First-principles data

At the harmonic transition-state theory on r²SCAN+rVV10//rev-vdW-DF2 level, the reaction N2H4* → 2 NH2* on Ru(0001) precovered with 1.3 cod per nm² (1.59 nm² cell, cod: 1,5-cyclooctadiene) (remark: the same calculation in rev-vdW-DF2 missed its lab check on clean surfaces' barriers) shows a decadic logarithm of the forward rate coefficient in s⁻¹ at 200 °C of 10.3, a decadic logarithm of the forward rate coefficient in s⁻¹ at 300 °C of 10.8, a decadic logarithm of the forward rate coefficient in s⁻¹ at 400 °C of 11.2 and a common logarithm of the rate constant of the back reaction in s⁻¹ per site, at 300 °C and unit coverages of -6.7.